| compound | system | theory | remark | O 1s XPS binding energy shift (initial-state approximation) referenced to the mean of all O sites in the defect-free film [eV] | O 1s BE shift (initial state only, same atom, defective minus pristine) [eV] |
|---|---|---|---|---|---|
| amorphous In-Ga-Zn oxide (In:Ga:Zn = 2:1:2) | O atom (bonded to 1 In and 3 Zn; 2.78 Å from the defect) at an O vacancy holding one H (charge +1; as H on metal; the missing O was bonded to 1 Ga and 3 Zn; nearest metals Zn at 2.0 Å, Zn at 2.2 Å, Ga at 2.3 Å, Zn at 2.7 Å and Zn at 3.3 Å) | r2SCAN | not checked against measurements; a learned potential made the glass; without the cell's charged background, about 0.2 eV higher per unit of positive charge; with the core hole its sign may differ | 0.11 | -0.07 |